bimolecular surface step on Al/Ni-terminated NiAl(110) that takes Ni(tmeda)Cl₂* + AlH₃* to Ni(tmeda)Cl* + AlH₃Cl*, tmeda: tetramethylethylenediamine | rev-vdW-DF2 (remark: the saddle has no imaginary mode on a rigid slab; further bonds break past the saddle) | d(Ni–Cl) at the transition state for the bond being cleaved: 2.35 Å | forming Cl-Al bond distance at the TS: 3.35 Å | q_Bader(ads) at the TS: -0.49 e | ΔZPE‡ (forward): -0.03 eV